Calculations on one H2O molecule in TiO2 with an amorphous structure (at one cell's bottleneck, in a ring of 7 Ti and 7 O atoms, centred 1.6 Å from the nearest atom of the undisturbed glass, closest contact H to O 1.48 Å) with rev-vdW-DF2 on r2SCAN+rVV10 geometries (remark: not checked against measurements; a learned potential made the glass; bonds of the glass change; for the intact gas, which may also react with the glass; a lower path may be missing) yield a barrier to permeation (highest point of the easiest path through the glass, relative to the free gas) of 1.75 eV and a barrier to diffusion (highest point of the easiest path through the glass, relative to the lowest site) of 2.27 eV.
Calculations on the reaction SiH2I2* → SiH2I* + I* on Si-terminated IrSi(011) (axes b < a < c) precovered with 4.4 PF3 per nm² (in-plane cell area 1.57 nm²) with harmonic transition-state theory on rev-vdW-DF2 (remark: this method missed its lab check on clean surfaces' barriers; an adsorbed state may be short-lived) yield a log10 of the backward rate constant in s⁻¹ (300 °C, per site at unit coverages) of -0.7.
Calculations on cubic ZnS (F-43m) with Ga at 6.25% of the Zn positions and a dopant density of 1.6 × 10²¹ /cm³ (periodically doped with neutral impurities, r2SCAN cell parameters from before doping, excluding SOC) with TASK on r2SCAN geometries (remark: not checked against measurements) yield a computed mean energy of the majority-spin impurity band in the gap (above the valence band edge) of 2.85 eV, a computed bottom of the majority-spin impurity band in the gap (above the valence band edge) of 2.67 eV, a computed top of the majority-spin impurity band in the gap (above the valence band edge) of 2.89 eV, a filling of the majority-spin impurity band in the gap of 100 %, a share on Ga of the majority-spin impurity band in the gap of 41 % and a share on Ga's neighbors of the majority-spin impurity band in the gap of 47 %.
With HSE06 ΔSCF on r2SCAN+rVV10 geometries, we obtain for a surface Al atom (bonded to 5 O, and to F of the adsorbate; level with the adsorbate-free surface's top heavy atom) beside reacted HF (split into F (on Al) and H (on O)) on bare α-Al2O3 (1-102) substrate (θ = 0.82 nm⁻²) (remark: its lab check passed, but had no case like this; other products may be lower) a core-level Al 2p3/2 binding-energy shift (relative to the substrate's own line) of 0.09 eV.
Calculations on a substrate-free Hf0.5Zr0.5O2 film with a thickness of 6 cation layers, cut parallel to the (111) plane of the polar Pca21 crystal (polar axis c, Hf and Zr in alternate planes, with 1 × (OH⁻ added on the positive face and H⁺ added on the negative face), doped with 2 Gd for Hf and 1 O vacancy per 45 Å² cell, dopants in the outermost cation layer at the polarization's negative face) with PBEsol on r2SCAN+rVV10 geometries (remark: not checked against measurements; includes a lasting rearrangement of the host; sensitive to the arrangement of H) yield a change on doping in the vacuum-level step (polarization's positive face minus polarization's negative face) of 0.71 eV.
Calculations on the Ti_Hf-C_O complex in HZO (No. 7) (ordered alloy, lowest-energy configuration for each charge state) with DD-r2SCAN (remark: not checked against measurements) yield a relaxation volume (charge +2, Fermi level at the valence band top) of -0.2 Å³, a relaxation volume (charge +2, Fermi level at the conduction band bottom) of 4.2 Å³, a slope of the formation energy with tensile biaxial strain in the (001) plane (charge +2, Fermi level at the valence band top) of 6 meV/% and a slope of the formation energy with tensile strain under uniaxial stress along [100] (charge +2, Fermi level at the valence band top) of 15 meV/%.
Calculations on gaseous HfCl3(NHMe) (name: trichloro(methylamido)hafnium) with binary-encounter-Bethe (BEB) theory on G0W0 levels//ωB97X-D3(BJ) (remark: not checked against measurements) yield a peak total electron-impact ionization cross section of 19.7 Å² and an electron energy at the peak of the ionization cross section of 70 eV.
With DD-PBE0 on r2SCAN geometries, we obtain for one excess Bi atom in hydrogenated a-SiN at 20 at.% H (cell average, taking the minimum-energy configuration from each cell) (remark: not checked against measurements; the glass is a bond-switching model; the guest binds to a flaw of the glass in some cells) a transition level above valence band (+3/+2) of 1.52 eV, a transition level above valence band (+2/+1) of 2.12 eV, a transition level above valence band (+1/0) of 2.71 eV and a transition level above valence band (0/-1) of 3.34 eV.
With r2SCAN ΔSCF on r2SCAN+rVV10 geometries, we obtain for a Si atom (bonded to 3 H and N, and to Ru of the surface) of intact adsorbed SiH3(NEt2) on Ru(0001) with a quarter monolayer of atomic oxygen adsorbed at hcp hollows in a (2×2) arrangement (θ = 0.99 nm⁻²) (remark: not checked against measurements; at best metastable, as a reacted form is lower) a core-level Si 2p3/2 binding-energy shift (relative to Si bonded to 3 H and N in gaseous SiH3(NEt2), after adding the adsorbate-free surface's work function) of -0.83 eV, an initial-state part of the Si 2p3/2 shift (relative to Si bonded to 3 H and N in gaseous SiH3(NEt2), after adding the adsorbate-free surface's work function) of 1.68 eV and a final-state (screening) part of the Si 2p3/2 shift (relative to Si bonded to 3 H and N in gaseous SiH3(NEt2), after adding the adsorbate-free surface's work function) of -2.51 eV.
Calculations on an O atom (bonded to 3 In and 1 Ga at 1.93 to 2.17 Å) in amorphous In-Ga oxide (In:Ga = 3:1) (defect-free, quenched sample 5) with r2SCAN with semicore states (remark: such values missed their lab check; a learned potential made the glass) yield a quadrupole coupling C_Q of ¹⁷O of -1.60 MHz.
Calculations on the aqueous reaction of water with the SnO2 model cluster Sn(OH)F2-OSn(OH)3 that breaks the Sn–O bond (neat H₂O, hydrolytic route, 3 added explicit H₂O) with ωB97M-V/SMD//B3LYP-D4 (remark: this method missed its lab check; includes the metal's uptake of water; the metal may hold too few waters; forms with a further bridge, which can be much lower, were left out) yield an electronic energy of the reactant complex relative to the separated reactants of -207.5 kJ/mol, an electronic energy of the transition state relative to the separated reactants (Sn-O breaks) of -154.8 kJ/mol and an electronic energy of the product complex relative to the separated reactants of -176.7 kJ/mol.
Calculations on MoF6 adsorbed on aminated monoclinic HfO2(001), with 3.8 bridging NH2 and 3.8 bridging OH per nm² (coverage 0.95 per nm², reacted: split into MoF5 (on O) and F (on Hf), 1 Mo-F bond opened) with HSE06-D3//r2SCAN+rVV10 (remark: not checked against measurements; the surface is metastable, as it has a lower form; other products may be lower) yield a reactive adsorption energy from the gas (negative if exothermic) of -2.84 eV.